DFT results

HSE06 gives the neutral v(Al) defect in LaAl2Si2 (I4/mmm, no. 139) (45-atom cell) a density of states N(E) averaged over approximately EF ± 0.4 eV of 0.363 states/eV per atom. r2SCAN+SOC predicts that Au substituting for Cu (site 1 of 3) in Ca2Cu4Ga3Si (P-4m2) (12.5% Au) has a density of states N(E) averaged over approximately EF ± 0.4 eV of 0.378 states/eV per atom. r2SCAN+SOC predicts that BaAg3In4 (P4/mmm, no. 123) has a density of states N(E) averaged over approximately EF ± 0.4 eV of 0.425 states/eV per atom. MS2 predicts that MoW5Si2 (P-4m2, no. 115) has a density of states N(E) averaged over approximately EF ± 0.4 eV of 0.429 states/eV per atom and an energy relative to the composition-weighted average of Mo3Si and W3Si in their Pm-3n forms of 2.102 meV per atom. HSE03 predicts that the neutral Ta(Ir) defect in Hf2TaIr (P4/mmm, no. 123) (32-atom cell) has a density of states N(E) averaged over approximately EF ± 0.4 eV of 0.783 states/eV per atom. HSE06 predicts that Ta2NbSiC4 (P3m1, no. 156) has a density of states N(E) averaged over approximately EF ± 0.4 eV of 0.331 states/eV per atom. HISS gives a neutral Ti vacancy in Ti4CoBi2 (C2/c) (28-atom cell) a density of states N(E) averaged over approximately EF ± 0.4 eV of 0.505 states/eV per atom. r2SCAN gives PuOsB4 (Cmmm, no. 65) (remark: not the ground state) a density of states N(E) averaged over approximately EF ± 0.4 eV of 0.427 states/eV per atom, a spin polarization around the Fermi energy of 58.17 % and a largest atomic spin magnetic moment of 4.674 μB. LAK gives Lu2Sc2HfN4 (Cm, no. 8) a density of states N(E) averaged over approximately EF ± 0.4 eV of 0.335 states/eV per atom. optB88-vdW gives the neutral v(Pt) defect (next to 1 As and 7 Pt) in Ba2Pt8As (Cm, no. 8) (33-atom cell) a density of states N(E) averaged over approximately EF ± 0.4 eV of 0.570 states/eV per atom. mBEEF predicts that Sr2RuRhSi2 (P-4m2, no. 115) has a density of states N(E) averaged over approximately EF ± 0.4 eV of 0.486 states/eV per atom. HSE06 gives the neutral Nb(Ti) defect in TiNb5Al2C4 (P-3m1, no. 164) (48-atom cell) a density of states N(E) averaged over approximately EF ± 0.4 eV of 0.234 states/eV per atom. SOGGA predicts that Sb3Te2 (R-3m, no. 166) has a density of states N(E) averaged over approximately EF ± 0.4 eV of 0.518 states/eV per atom. r2SCAN gives the F(N) defect in TaNbCN (P3m1, no. 156) (11.1% F) a density of states N(E) averaged over approximately EF ± 0.4 eV of 0.440 states/eV per atom. r2SCAN predicts that the Ga(In) defect (site 2 of 3) in In5Se6 (C2/m, no. 12) (1 in 15) has a density of states N(E) averaged over approximately EF ± 0.4 eV of 0.233 states/eV per atom. vdW-DF gives the Pt(Ir) defect in YIrZn (Cmcm, no. 63) (1 in 12) a density of states N(E) averaged over approximately EF ± 0.4 eV of 0.474 states/eV per atom. TM predicts that Sc3ZrSn2 (P-4m2, no. 115) has a density of states N(E) averaged over approximately EF ± 0.4 eV of 0.835 states/eV per atom. HSE06 predicts that MnNi3Se4 (P-43m) has a density of states N(E) averaged over approximately EF ± 0.4 eV of 0.453 states/eV per atom. LDA predicts that Ni substituting for Pt (site 2 of 3) in Ti4CoPt3Si4 (Pm) (1 in 6) has a density of states N(E) averaged over approximately EF ± 0.4 eV of 0.604 states/eV per atom. vdW-DF-cx predicts that the Ni(Pt) defect in a sheet of PtPdTe3S (1 in 4) has a density of states N(E) averaged over approximately EF ± 0.4 eV of 0.464 states/eV per atom. MS-PBEl predicts that the neutral v(Cu) defect in Pt3CuAl2 (P4/mmm, no. 123) (24-atom cell) has a density of states N(E) averaged over approximately EF ± 0.4 eV of 0.309 states/eV per atom. LAK gives Pd3B (Pnma) a density of states N(E) averaged over approximately EF ± 0.4 eV of 0.353 states/eV per atom. WC gives the neutral v(Si) defect (3-fold site) in YAlSi2 (P-3m1, no. 164) (32-atom cell) (remark: doubtful) a density of states N(E) averaged over approximately EF ± 0.4 eV of 0.262 states/eV per atom. r2SCAN gives the Au(Cu) defect in SrCuGe (P213, no. 198) (1 in 8) (remark: doubtful: the average over energy may be far from the value at the Fermi level itself, and can even change the other way) a density of states N(E) averaged over approximately EF ± 0.4 eV of 0.446 states/eV per atom. EV93 gives the neutral v(Ga) defect (site 1 of 4) in Y2ScGa9 (P4/mmm, no. 123) (24-atom cell) a density of states N(E) averaged over approximately EF ± 0.4 eV of 0.376 states/eV per atom. HSE12s gives Ta substituting for W in WH (P-3m1) (1 in 18) a density of states N(E) averaged over approximately EF ± 0.4 eV of 0.315 states/eV per atom. PBEsol predicts that the Si(In) defect in InAlSb2 (Cm, no. 8) (1 in 9) has a density of states N(E) averaged over approximately EF ± 0.4 eV of 0.403 states/eV per atom. HSE06 gives the neutral C(i) defect in Y3PtGa3Sn2 (P31m, no. 157) (27-atom cell) a density of states N(E) averaged over approximately EF ± 0.4 eV of 0.341 states/eV per atom. r2SCAN gives a neutral Mg-on-Pt antisite in Mg3Pt3Al2 (P63/mcm) (32-atom cell) a density of states N(E) averaged over approximately EF ± 0.4 eV of 0.309 states/eV per atom. LDA (VWN) predicts that the Hf(Ti) defect in TiIr2Ga (P4/mmm, no. 123) (1 in 8) has a density of states N(E) averaged over approximately EF ± 0.4 eV of 0.520 states/eV per atom. PBEsol gives the Ta(Pt) defect in L12 VPt3 (1 in 24) a density of states N(E) averaged over approximately EF ± 0.4 eV of 1.059 states/eV per atom, a spin polarization around the Fermi energy of 53.48 %, a total spin moment per cell of 10.41 μB and a largest atomic spin magnetic moment of 1.484 μB. LDA predicts that the Zr(Sc) defect in ScFe2CP (Cmcm, no. 63) (1 in 6) has a density of states N(E) averaged over approximately EF ± 0.4 eV of 0.570 states/eV per atom.